DFT results

Task: estimate the GGA-PBEsol result for the (101) surface of Hf5Te4 (I4/m) (10.5 Å film).
Answer: surface formation energy 1.35 J/m2

Q: What does HISS give for a (100)-oriented CaAg2SiSe4 surface (I222, #23) (10.6-Å-thick slab) (remark: doubtful: it includes the strain energy of another functional's geometry)?
A: The surface formation energy is 0.25 J/m2.

Task: estimate the r²SCAN result for a (001)-oriented ordered PbS0.75Se0.25 surface (Pmmn, #59) (16.8-Å-thick slab).
Answer: surface formation energy 0.34 J/m2

Task: estimate the optB86b-vdW result for the (110) surface of ScHfRhCo (F-43m) (6.7 Å film) (remark: doubtful: it includes the strain energy of another functional's geometry).
Answer: surface formation energy 1.93 J/m2

Task: estimate the GGA-PBEsol result for a (110)-oriented surface of YRhGe (yttrium rhodium germanide) (Pnma, #62) (3.6-Å-thick slab).
Answer: surface formation energy 1.66 J/m2

Task: estimate the EAM (force field) result for the (100) surface of PtNi3 (I4/mmm) (3.6 Å film).
Answer: surface formation energy 2.38 J/m2

Q: What does r²SCAN give for a (010)-oriented surface of Mg2ScSn3 intermetallic (Cmmm, #65) (21.4-Å-thick slab)?
A: The surface formation energy is 0.46 J/m2.

Q: What does PET-MAD-S 1.6 (machine-learned potential) give for a (001)-oriented surface of K2Pd3Te4 (potassium palladium telluride) (Fmmm, #69) (13.5-Å-thick slab)?
A: The surface formation energy is 0.07 J/m2.

Task: estimate the BLYP result for the (100) surface of MgIrGe (P4/nmm) (8.2 Å film) (remark: doubtful: it includes the strain energy of another functional's geometry).
Answer: surface formation energy 0.80 J/m2

Task: estimate the r2SCAN+SOC result for a (001)-oriented surface of RuRh2 intermetallic (I4/mmm, #139) (22.7-Å-thick slab).
Answer: surface formation energy 2.52 J/m2

Q: What does PET-OMat-S (machine-learned potential) give for the (100) surface of Sc3Ir2Cu (Cmmm) (6.8 Å film)?
A: The surface formation energy is 1.39 J/m2.

Task: estimate the mBEEF result for the (10-10) surface of Fe7GaAl4 (P-3m1) (3.5 Å film) (remark: doubtful: it includes the strain energy of another functional's geometry).
Answer: surface formation energy 2.19 J/m2

Q: What does r2SCAN+SOC give for a (110)-oriented surface of CeHg intermetallic (Pm-3m, #221) (8.0-Å-thick slab) (remark: doubtful: it includes the strain energy of another functional's geometry)?
A: The surface formation energy is 0.76 J/m2.

Task: estimate the CHGNet 0.3.0 (machine-learned potential) result for a (111)-oriented surface of Co3Ni intermetallic (Pm-3m, #221) (4.0-Å-thick slab).
Answer: surface formation energy 1.49 J/m2

Task: estimate the HSE result for a (100)-oriented HgZn2S2Te surface (Imm2, #44) (8.0-Å-thick slab).
Answer: surface formation energy 0.21 J/m2

Task: estimate the MACE-MPA-0 (machine-learned potential) result for a (001)-oriented surface of ZrIn2 intermetallic (I41/amd, #141) (6.8-Å-thick slab).
Answer: surface formation energy 1.04 J/m2

Task: estimate the r²SCAN result for a (0001)-oriented surface of Ba2Sr7 intermetallic (P-3m1, #164) (12.3-Å-thick slab).
Answer: surface formation energy 0.44 J/m2

Q: What does HSE12 give for a (010)-oriented surface of HfPd6Zn5 intermetallic (Cmmm, #65) (18.1-Å-thick slab) (remark: doubtful: it includes the strain energy of another functional's geometry)?
A: The surface formation energy is 1.42 J/m2.

Q: What does r²SCAN give for a (010)-oriented surface of FeN2 (iron nitride) (Pnnm, #58) (6.8-Å-thick slab)?
A: The surface formation energy is 1.97 J/m2.

Q: What does GGA-PBEsol give for a (110)-oriented surface of CrPt5 intermetallic (P4/mmm, #123) (3.8-Å-thick slab)?
A: The surface formation energy is 2.45 J/m2.

Task: estimate the LDA result for a (11-20)-oriented surface of Ni2Sn intermetallic (P63/mmc, #194) (8.5-Å-thick slab) (remark: doubtful: it includes the strain energy of another functional's geometry).
Answer: surface formation energy 1.56 J/m2

Q: What does r²SCAN give for a (101)-oriented surface of Ta5Ga3 intermetallic (I4/mcm, #140) (11.3-Å-thick slab)?
A: The surface formation energy is 2.39 J/m2.

Q: What does GGA-PBEsol give for a (010)-oriented Ba4SbI5 surface (C2/m, #12) (10.1-Å-thick slab)?
A: The surface formation energy is 0.33 J/m2.

Q: What does HSE give for a (100)-oriented surface of CaNi2Ga2 intermetallic (I4/mmm, #139) (6.1-Å-thick slab) (remark: doubtful: it includes the strain energy of another functional's geometry)?
A: The surface formation energy is 1.10 J/m2.

Task: estimate the MACE-MPA-0 (machine-learned potential) result for a (100)-oriented surface of YFe4As2 (yttrium iron arsenide) (P42/mnm, #136) (3.6-Å-thick slab).
Answer: surface formation energy 1.45 J/m2

Q: What does PBEsol+D3 give for a (001)-oriented Al2GeO5 surface (Cmcm, #63) (4.7-Å-thick slab) (remark: doubtful: it includes the strain energy of another functional's geometry)?
A: The surface formation energy is 2.06 J/m2.

Q: What does HSE give for a (100)-oriented surface of FeCo3 intermetallic (I4/mmm, #139) (5.2-Å-thick slab) (remark: doubtful: it includes the strain energy of another functional's geometry)?
A: The surface formation energy is 1.85 J/m2.

Q: What does HSE give for a (010)-oriented surface of Ba2Y2O5 (barium yttrium oxide) (C2/m, #12) (8.5-Å-thick slab)?
A: The surface formation energy is 0.74 J/m2.

Q: What does GGA-PBEsol give for a (101)-oriented surface of Zr8Au intermetallic (I4/mmm, #139) (11.6-Å-thick slab)?
A: The surface formation energy is 1.81 J/m2.

Task: estimate the r2SCAN+rVV10 result for a (100)-oriented surface of CeOsSi3 (cerium osmium silicide) (I4mm, #107) (6.2-Å-thick slab) (remark: doubtful: it includes the strain energy of another functional's geometry).
Answer: surface formation energy 1.79 J/m2

Task: estimate the BEEF-vdW result for a (100)-oriented surface of Ti5Si (titanium silicide) (Cmmm, #65) (7.8-Å-thick slab) (remark: doubtful: it includes the strain energy of another functional's geometry).
Answer: surface formation energy 1.79 J/m2

Task: estimate the optPBE-vdW result for a (010)-oriented surface of Zr5NbC6 (zirconium niobium carbide) (C2/m, #12) (4.9-Å-thick slab) (remark: doubtful: it includes the strain energy of another functional's geometry).
Answer: surface formation energy 3.36 J/m2